| formula | case | functional | remark | nuclear quadrupole coupling constant C_Q of ⁷¹Ga [MHz] | asymmetry η<sub>Q</sub> of the quadrupole coupling tensor |
|---|---|---|---|---|---|
| a-InGaZnO<sub>4</sub> obtained at a quenching rate of 3 K ps⁻¹ | Ga atom (bonded to 4 O; 2.00 Å from the defect) at an O vacancy (charge +2; the missing O was bonded to 2 Ga and 1 Zn; nearest metals Ga at 1.9 Å, Zn at 1.9 Å, Ga at 2.0 Å, Zn at 3.2 Å and Zn at 3.3 Å) | r2SCAN meta-GGA | such values missed their lab check; a learned potential made the glass; the sign means little, as η is near 1 | -29.4 | 0.97 |
| a-GaZnO (Ga:Zn = 5:1) | Ga atom (with a share of the trapped electrons; neighbours O at 1.91, 1.91 and 1.92 Å; nearest metal Ga at 2.48 Å; 2.0 Å from the defect) at an O vacancy holding one H (charge -1; as H on metal; the missing O was bonded to 3 Ga; nearest metals Ga at 1.3 Å, Ga at 2.0 Å, Ga at 2.4 Å, Ga at 3.0 Å and Ga at 3.5 Å) | HSE06 on r2SCAN geometries | such values missed their lab check; a learned potential made the glass; metals trap two of the electrons, and in HSE06 such forms are almost never as stable as charge +1; the sign means little, as η is near 1 | 28.7 | 0.94 |
| Ga<sub>2</sub>O<sub>3</sub> (amorphous) | Ga atom (bonded to 5 O; 3.31 Å from the defect) at interstitial H (charge +1; as a hydroxyl; nearest metals Ga at 2.5 Å, Ga at 2.6 Å, Ga at 2.6 Å, Ga at 3.2 Å and Ga at 3.3 Å) | r2SCAN meta-GGA | such values missed their lab check; a learned potential made the glass | -8.6 | 0.51 |